Q: What does r2SCAN give for CaNi2F6 (C2/m)?
A: The unit-cell parameter a is 5.176 Å, the b-axis length is 8.969 Å, the cell length c is 4.909 Å, the mass density is 3.956 g/cm3, the mean NN distance is 2.033 Å and the average distance from Ca to its 6 nearest neighbors is 2.280 Å.

Q: What does r2SCAN give for Ti5AgAl4 (P4/mmm)?
A: The unit-cell parameter a is 2.823 Å and the cell length c is 20.32 Å.

Task: estimate the r2SCAN result for AlB2P2As (Cmc21, #36).
Answer: unit-cell parameter a 3.440 Å, b-axis length 18.45 Å and cell length c 5.705 Å

Q: What does HSE06 give for MgZn2S3 (Imm2, #44)?
A: The unit-cell parameter a is 3.887 Å, the b-axis length is 11.68 Å, the cell length c is 5.510 Å, the mass density is 3.337 g/cm3, the mean NN distance is 2.364 Å and the smallest interatomic separation is 2.351 Å.